DFT results

crystal, symmetry, case, method, remark, result
Ba3Y2O6, I4/mmm, "substitutional K impurity at the Ba site (K_Ba), site 4e at 0 0 0.18", r2SCAN with HSE06 band edges, -, FWHM at 300 K of the luminescence from electron capture by a centre of charge 0 0.57 eV
ilmenite-type LiNbO3, R-3, F on O's site, r2SCAN with HSE06 band edges, -, 300 K emission peak width (FWHM) for capture of a VBM hole by the 0 charge state 0.73 eV
Sc3InS6, R3, S antisite on the In site (S_In), r2SCAN with HSE06 band edges, -, FWHM at 300 K of the luminescence from electron capture by a centre of charge 0 0.45 eV
Ga(IO3)3, P63, "substitutional N impurity at the O site (N_O), site 6c at 0.13 0.55 0.79", r2SCAN with HSE06 band edges, further charges may be stable, FWHM at 300 K of the luminescence from electron capture by a centre of charge 0 0.63 eV
Ca3Ti2O7, Cmc21, "Ti on Ca's site, site 8b at 0.19 0.24 0.08", r2SCAN with HSE06 band edges, further charges may be stable, 300 K emission peak width (FWHM) for capture of a VBM hole by the +1 charge state 0.65 eV
beta-HfMo2O8, C2/c, interstitial Hf, r2SCAN with HSE06 band edges, -, 300 K emission peak width (FWHM) for capture of a VBM hole by the +3 charge state 0.51 eV
GaVO4, C2/m, "substitutional Cl impurity at the O site (Cl_O), site 4i at 0.14 0 1.0", r2SCAN with HSE06 band edges, further charges may be stable, 300 K emission peak width (FWHM) for capture of a VBM hole by the 0 charge state 0.52 eV
ordered CuAlTe0.5S1.5, C2, substitutional vanadium impurity at the Cu site, r2SCAN with HSE06 band edges, -, 300 K emission peak width (FWHM) for capture of a VBM hole by the 0 charge state 0.41 eV
Mg2VN3, Cmc21, V on Mg's site, r2SCAN with HSE06 band edges, further charges may be stable, 300 K emission peak width (FWHM) for capture of a VBM hole by the +1 charge state 0.50 eV
2H-SnS2, P-3m1, S antisite on the Sn site (S_Sn), DD-RSH-CAM, further charges may be stable, FWHM at 300 K of the luminescence from electron capture by a centre of charge +1 0.36 eV
Li2HfF6, P-31m, S on F's site, r2SCAN with HSE06 band edges, further charges may be stable, 300 K emission peak width (FWHM) for capture of a VBM hole by the -1 charge state 0.77 eV
Zn2SnSe4, I-4, Se vacancy, r2SCAN+rVV10 with HSE06 band edges, -, FWHM at 300 K of the luminescence from electron capture by a centre of charge +1 0.40 eV